| crystal | space group | system | theory | remark | result |
|---|---|---|---|---|---|
| zinc-blende GaAs | F-43m | S on As's site, with the pure elements as reservoirs | r2SCAN with HSE06 band edges | not checked against measurements | E_form (E_F at midgap) -0.14 eV; lowest-formation-energy charge state at midgap 1 e |
| cadmoselite (cadmium(II) selenide) | - | interstitial W (W_i), Δμ_i = 0 for all elements, relative to the elemental phases | r2SCAN+rVV10 with HSE06 band edges | a lower state may be missing; an unsure finite-size correction; not checked against measurements | E_form (E_F at midgap) 4.02 eV; lowest-formation-energy charge state at midgap 3 e |
| tungstenite (tungsten(IV) sulfide) | P63/mmc | interstitial Au (Au_i), Δμ_i = 0 for all elements, relative to the elemental phases | r2SCAN+rVV10 with HSE06 band edges | a lower state may be missing; not checked against measurements | E_form (E_F at midgap) 3.02 eV; lowest-formation-energy charge state at midgap 1 e |
| cristobalite-like GeSe2 | I-42d | interstitial Si, with the pure elements as reservoirs | rev-vdW-DF2 with HSE06 band edges | a lower state may be missing; not checked against measurements | E_form (E_F at midgap) 1.44 eV; lowest-formation-energy charge state at midgap 0.00 e |
| YAG (yttrium aluminium garnet) | Ia-3d | interstitial Mo (Mo_i), Δμ_i = 0 for all elements, relative to the elemental phases | r2SCAN with HSE06 band edges | a lower state may be missing; an unsure finite-size correction; not checked against measurements | E_form (E_F at midgap) 5.46 eV; lowest-formation-energy charge state at midgap 3 e |
| monoclinic Al7GaN8 | Cm | interstitial Cl (Cl_i), ordered compound, μ_i set to the pure elements | r2SCAN with HSE06 band edges | a lower state may be missing; not checked against measurements | E_form (E_F at midgap) 6.75 eV; lowest-formation-energy charge state at midgap 1 e |
| tetragonal GeSi3 | P-4m2 | Si-site In (In_Si), ordered alloy, Wyckoff 2g, site coordination 2 Si + 2 Ge, d_avg = 2.38 Å, all Δμ = 0 vs. the pure elements | r2SCAN with HSE06 band edges | not checked against measurements | E_form (E_F at midgap) 1.10 eV; lowest-formation-energy charge state at midgap -1 e |
| zincblende indium monophosphide | - | interstitial Pd (Pd_i), Δμ_i = 0 for all elements, relative to the elemental phases | hybrid DFT (HSE06) | a lower state may be missing; a hybrid suits this metal reservoir poorly; not checked against measurements | E_form (E_F at midgap) 0.48 eV; lowest-formation-energy charge state at midgap 0.00 e; defect formation energy at the valence band maximum (q = +1) 0.34 eV; defect formation energy at the valence band maximum (q = 0) 0.48 eV |
| diamond cubic Si | Fd-3m | Rh on Si's site, with the pure elements as reservoirs | r2SCAN with HSE06 band edges | not checked against measurements | E_form (E_F at midgap) 0.54 eV; lowest-formation-energy charge state at midgap 1 e |
| wurtzite zinc monoxide | - | Zn-site Be (Be_Zn), Δμ_i = 0 for all elements, relative to the elemental phases | r2SCAN with HSE06 band edges | not checked against measurements | E_form (E_F at midgap) -2.10 eV; lowest-formation-energy charge state at midgap 0.00 e |
| cubic yttrium sesquioxide | - | interstitial Ta (Ta_i), Δμ_i = 0 for all elements, relative to the elemental phases | hybrid DFT (HSE06) | a lower state may be missing; an unsure finite-size correction; a hybrid suits this metal reservoir poorly; not checked against measurements | E_form (E_F at midgap) 2.72 eV; lowest-formation-energy charge state at midgap 5 e; defect formation energy at the valence band maximum (q = +5) -11.42 eV |
| monoclinic hafnium(IV) oxide | - | Hf-site C (C_Hf), Δμ_i = 0 for all elements, relative to the elemental phases | hybrid DFT (HSE06) | a hybrid suits this metal reservoir poorly; not checked against measurements | E_form (E_F at midgap) 9.06 eV; lowest-formation-energy charge state at midgap 0.00 e; defect formation energy at the valence band maximum (q = +1) 8.34 eV; defect formation energy at the valence band maximum (q = 0) 9.06 eV; defect formation energy at the valence band maximum (q = -2) 17.87 eV; defect formation energy at the valence band maximum (q = -4) 27.89 eV |